{"formula": "Na5CoO2(CO3)", "sg": "P2", "xc": "r2SCAN+U", "valence-band separation Ev1 − Ev2 within the VBM spin channel [eV]": 0.00}
{"formula": "LiMn2(PO4)2·2H2O", "sg": "P1", "xc": "r2SCAN+U", "valence-band separation Ev1 − Ev2 within the VBM spin channel [eV]": 0.57}
{"formula": "Pb4Fe3O8Cl", "sg": "P4/mmm", "xc": "r2SCAN+U", "valence-band separation Ev1 − Ev2 within the VBM spin channel [eV]": 0.00}
{"formula": "K6MnS4", "sg": "P6_3mc", "xc": "r2SCAN+rVV10", "valence-band separation Ev1 − Ev2 within the VBM spin channel [eV]": 0.00}
{"formula": "GdBiOSe2", "sg": "P4/nmm", "xc": "r2SCAN+rVV10", "valence-band separation Ev1 − Ev2 within the VBM spin channel [eV]": 0.00}
{"formula": "Cs2VTeSe2", "sg": "C2/m", "xc": "r2SCAN+rVV10", "valence-band separation Ev1 − Ev2 within the VBM spin channel [eV]": 0.00}
{"formula": "Cd2MnS3", "sg": "Cm", "xc": "DFT (r2SCAN)", "valence-band separation Ev1 − Ev2 within the VBM spin channel [eV]": 0.01}
{"formula": "Cu2MnSnTe2Se2", "sg": "C2", "xc": "r2SCAN+rVV10", "valence-band separation Ev1 − Ev2 within the VBM spin channel [eV]": 0.03}
{"formula": "WOTe7Cl5", "sg": "Pcca", "xc": "r2SCAN+rVV10", "valence-band separation Ev1 − Ev2 within the VBM spin channel [eV]": 0.00}
{"formula": "MoAt3", "sg": "P6_3/mcm", "xc": "r2SCAN+rVV10", "valence-band separation Ev1 − Ev2 within the VBM spin channel [eV]": 0.00}
{"formula": "CuAl2(P2O7)2", "sg": "P2_1/c", "xc": "DFT (r2SCAN)", "valence-band separation Ev1 − Ev2 within the VBM spin channel [eV]": 0.16}
{"formula": "Na2LiIrO4", "sg": "P2/m", "xc": "DFT (r2SCAN)", "valence-band separation Ev1 − Ev2 within the VBM spin channel [eV]": 0.14}